## trigonal Hg3 Mg1 S6 Zn2 (No. 156)
PBE results
K_0: 56 GPa

## CdZn3Se3Te (Pmm2)
PET-OMAD-S+D3(BJ) (machine-learned potential) results
K_0: 61 GPa

## orthorhombic ordered Hf0.6Zr0.2Ti0.2N (No. 44)
PET-OMAD-S (machine-learned potential) results
K_0: 246 GPa

## orthorhombic ordered Sc0.75Ga0.25N (No. 47)
r2SCAN+rVV10 results
K_0: 219 GPa

## trigonal Al2 As1 Ga4 N5 (No. 156)
SevenNet-0 (machine-learned potential) results
K_0: 110 GPa

## cubic Nb (No. 229)
r²SCAN results
K_0: 179 GPa
experiment: bulk modulus = 170.2 GPa (300 K)

## CoPt2Ni (P3m1)
EAM (force field) results
K_0: 217 GPa

## rhombohedral As2 B4 P1 Sb1 (No. 160)
GFN1-xTB (tight binding) results
K_0: 150 GPa

## trigonal ordered Ge0.125Si0.875C (No. 156)
PBE results
K_0: 208 GPa

## rhombohedral Al2 In1 O6 Sc1 (No. 146)
MACE-MPA-0 (machine-learned potential) results
K_0: 189 GPa

## monoclinic Nb5 Zr1 (No. 10)
MACE-MPA-0 (machine-learned potential) results
K_0: 145 GPa

## tetragonal Se1 Sn1 Te1 Zn1 (No. 123)
PET-MAD-S 1.6 (machine-learned potential) results
K_0: 53 GPa

## monoclinic N2 Sc1 Y1 (No. 8)
PET-MAD-S 1.6+D3(BJ) (machine-learned potential) results
K_0: 165 GPa

## β-Co
optB86b-vdW results
K_0: 225 GPa
experiment: bulk modulus = 187 GPa (fcc)

## WSn2 (P6422)
MACE-MPA-0 (machine-learned potential) results
K_0: 102 GPa

## rhombohedral Ag3 Bi1 Se3 (No. 161)
PET-OMat-S+D3(BJ) (machine-learned potential) results
K_0: 34 GPa

## tetragonal Co3 Ni3 Pt2 (No. 99)
PET-OMat-S (machine-learned potential) results
K_0: 161 GPa

## rhombohedral C4 Nb1 Zr7 (No. 160)
SevenNet-l3i5 (machine-learned potential) results
K_0: 120 GPa

## hexagonal As1 Li3 (No. 194)
WC results
K_0: 38 GPa

## tetragonal In1 N1 Sr1 (No. 131), same cell size and shape as LiSrN
PBE results
K_0: 124 GPa

## Ge (P43212)
PET-MAD-S 1.6 (machine-learned potential) results
K_0: 56 GPa
experiment: bulk modulus = 76 GPa (Ge-III, st12, pressure derivative fixed at 5, compression)

## orthorhombic Hf2 Nb1 Sc1 (No. 25)
SevenNet-0 (machine-learned potential) results
remark: doubtful: it relaxed to a cell whose proportions differ from the given one's by over 8%
K_0: 95 GPa

## rhombohedral Fe3 Ru1 Si4 (No. 146)
PBE results
K_0: 217 GPa

## dhcp Al, starting from the P63/mmc structure
PBE results
K_0: 77 GPa
experiment: Al (Fm-3m): bulk modulus = 70 GPa